First-principles data

Compound  Symmetry  System  Functional  Remark  Result
HfTi4N5  Immm  -  PET-MAD-S 1.6 (machine-learned potential)  -  V/N 10 Å3/atom
MgZn2O3  Cm  -  DFT (LDA)  -  a-axis lattice constant 11.64 angstrom; cell length b 3.222 angstrom; lattice parameter c 7.565 angstrom
CuPt-ordered In₀.₅Al₀.₅P  R3m  tin on the indium site, sublattice concentration 1/7  revPBE  doubtful: it includes the strain energy of another functional's geometry  substitutional energy 1.2 eV
Mg1 O2 Pb1  P4/nmm  (100)-oriented surface, 9.6 Å thick film  DFT-HSE06  -  EA 3.4 eV